Computed values

Mo-Re compound Mo4Re in #12, +1% biaxial strain in (001), no Poisson relaxation by PBEsol => nearest-neighbor distance averaged over all atoms 2.701 Å, smallest first-neighbour distance of molybdenum 2.691 Å, maximum distance from Mo to its first-shell neighbors 2.750 Å